Simulation summary

amorphous InGaZnO4 with a low mass density of 5.53 g cm⁻³, Zn atom (bonded to 4 O; 3.18 Å from the defect) at interstitial H (charge -1; as H on metal; nearest metals Ga at 1.5 Å, Ga at 2.5 Å, Ga at 2.6 Å, Zn at 3.2 Å and Ga at 3.4 Å) by HSE06 on r²SCAN geometries (remark: such values missed their lab check; a learned potential made the glass; usually not the lowest form at this charge; includes a lasting rearrangement of the glass; the sign means little, as η is near 1) -> ⁶⁷Zn NQCC (C_Q) -14.5 MHz